Simulation summary

In5Ga3NAs7 [R3] / r2SCAN0 (remark: doubtful: it includes the strain energy of another functional's geometry) / energy of mixing ΔE_mix (reference states: Ga8NAs7 and In8NAs7, both in space group R3) 51.56 meV/atom